First-principles data

SevenNet-l3i5 (machine-learned potential) run on orthorhombic zinc platinum oxide (ZnPtO₃) (space group Cmcm, #63) finished: formation energy per atom = -0.7 eV/atom
DFT (PBE) run on SnSb (space group P4/mmm), +0.75% uniaxial strain along [110] finished: a-axis length = 3.088 Å, lattice constant c = 6.230 Å, ρ_calc = 6.721 g/cm³, average nearest-neighbor distance ⟨dNN⟩ = 3.088 Å, shortest Sb–neighbor distance in the first coordination shell = 3.088 Å, longest Sb bond length in the first coordination shell = 3.115 Å [measured: unstrained SnSb (phase not stated): density 6.94 g/cm³]
PET-OMat-S (machine-learned potential) run on rhombohedral lead cadmium selenide (Pb₃CdSe₄) (space group R3̄m, #166) finished: formation energy per atom = -0.5 eV/atom
DFT (LDA) run on tungsten molybdenum sulfide (WMoS₄), 2D sheet, -0.5% biaxial strain in its plane finished: energy relative to the unstrained structure = 0.923 meV/atom, average in-plane stress σ2D (+ tensile, − compressive) = -0.947 N/m
rev-vdW-DF2 run on Pb2Si4C3Ge3 (space group P3m1) finished: ρ_calc = 5.940 g/cm³, average nearest-neighbor distance ⟨dNN⟩ = 2.156 Å, a-axis length = 3.416 Å, lattice constant c = 21.60 Å, d_avg (Pb site to first-shell neighbours) = 2.221 Å
PET-OMat-S (machine-learned potential) run on monoclinic magnesium yttrium vanadium oxide (Mg₂YVO₆) (space group Cc, #9) finished: lowest ω_opt(Γ) (< 0 if imaginary) = 17.10 cm⁻¹
PET-OMat-S (machine-learned potential) run on ZnNiSi2O6 (space group C2/c) (remark: without LO-TO splitting) finished: top zone-centre optical mode = 1038 cm⁻¹
DFT (LDA) run on orthorhombic lead calcium hafnium oxide (PbCaHf₂O₆) (space group Pmm2, #25), at 6 GPa finished: calculated smallest direct gap = 3.556 eV
DFT (PBEsol) run on CdHgZn2Se4 (space group P3m1) (remark: doubtful: the gap is so narrow that the bands may be inverted) finished: average electron effective mass = 0.04 m_e
PBE+rVV10L run on PtSSe, 2D sheet finished: CBM depth below vacuum = 4.5 eV
WC run on FeCo3 (space group P4/mmm) finished: DOS within ~0.2 eV of EF = 1.036 states/eV per atom, average Fermi velocity = 3.217 10⁵ m/s, spin polarization near the Fermi level = -65.60 %, maximum local spin moment = 2.541 Bohr magnetons, ΔE (vs. Cmmm phase) = 3.57 meV/atom
DFT (PBEsol) run on monoclinic yttrium scandium tantalum oxide (YScTa₂O₈) (space group P2, #3) finished: calculated smallest direct gap = 4.178 eV
CHGNet 0.3.0 (machine-learned potential) run on KFeZr2O6 (space group P4/mmm) finished: atomic volume = 14 Å³ per atom
DFT (PBEsol) run on trigonal cerium yttrium scandium oxide (Ce₂YScO₆) (space group P3m1, #156), +1.5% shear strain between [0001] and [1-100] finished: average nearest-neighbor distance ⟨dNN⟩ = 2.227 Å, shortest O–neighbor distance in the first coordination shell = 2.021 Å, longest O bond length in the first coordination shell = 3.036 Å
PBE0@PBE run on 8H-zinc monosulfide (space group P6₃mc, #186) finished: calculated smallest direct gap = 4.178 eV [measured: band gap 3.83 eV (8H)]
SCAN run on hexagonal tantalum carbide (TaC₂) (space group P6/mmm, #191), on the lattice of TaB2 finished: DOS within ~0.2 eV of EF = 0.449 states/eV per atom, average Fermi velocity = 8.442 10⁵ m/s
DFT (LDA) run on monoclinic cadmium scandium sulfide (CdSc₂S₄) (space group C2, #5) finished: atomic volume = 25 Å³ per atom
LDA (VWN) run on HfGeO4 (space group Cmmm) finished: directionally averaged hole effective mass (harmonic mean) = 1.725 m_e
rev-vdW-DF2 run on trigonal yttrium gold aluminum selenide (Y₂AuAlSe₅) (space group P3m1, #156) finished: DOS within ~0.2 eV of EF = 0.141 states/eV per atom
PET-OMat-S (machine-learned potential) run on Hf2ZrTi2N5 (space group Cm) finished: compression modulus = 255 GPa
DFT (PBE) run on orthorhombic hafnium titanium niobium nitride (Hf₃Ti₂NbN₆) (space group Amm2, #38), +3.38% shear strain between [001] and [010] finished: DOS within ~0.4 eV of EF = 0.353 states/eV per atom, energy relative to the unstrained structure = 6.944 meV/atom, τ = 6.049 GPa
DFT (PBEsol) run on monoclinic SnSi₃O₈ (space group C2/m, #12), -1% biaxial strain in the (010) plane finished: lowest ω_opt(Γ) (< 0 if imaginary) = 170.6 cm⁻¹, average ε∞ = 3.741, long-wavelength refractive index n∞ averaged over polarisation directions = 1.934
DFT (LDA) run on CuGaBr4 (space group C2/m), +1% uniaxial strain along [010], other dimensions held finished: energy relative to the unstrained structure = 0.538 meV/atom, uniaxial stress σ (positive in tension) = 0.745 GPa
DFT (PBE) run on tetragonal hafnium zirconium niobium nitride (Hf₂Zr₂NbN₅) (space group I4/mmm, #139), at 2.5 GPa finished: dilatation ΔV/V = -0.923 %
hybrid DFT (HSE06) run on orthorhombic rubidium palladium selenide (Rb₂Pd₃Se₄) (space group Fddd, #70), -0.5% uniaxial strain along [010] finished: calculated smallest direct gap = 1.846 eV
DFT (PBEsol) run on trigonal GaAlNP (space group P3m1, #156) finished: formation energy per atom = -0.4 eV/atom
DFT (PBEsol) run on cubic lead tin titanium oxide (Pb₂SnTiO₆) (space group Fm3̄m, #225), at 3 GPa finished: lowest ω_opt(Γ) (< 0 if imaginary) = -144.5 cm⁻¹, average ε∞ = 7.122
HSE06@PBE run on MgCdSn2O6 (space group R3), at 10 GPa finished: calculated band-gap energy = 3.6 eV
revPBE run on cubic indium digermanate, +2% biaxial strain in the (001) plane finished: calculated smallest direct gap = 1.158 eV [measured: unstrained In2Ge2O7 (C2/m): band gap 4.43 eV]
GFN1-xTB (tight binding) run on monoclinic SnSi₅C₆ (space group Pm, #6) finished: average electron effective mass = 0.42 m_e
MACE-MPA-0 (machine-learned potential) run on cubic tin lead zirconium oxide (Sn₂PbZrO₆) (space group Fm3̄m, #225) finished: atomic volume = 15 Å³ per atom
DFT (LDA) run on cubic cesium thallium trichloride (space group Fm3̄m, #225), -1.5% uniaxial strain along [111] finished: calculated smallest direct gap = 1.103 eV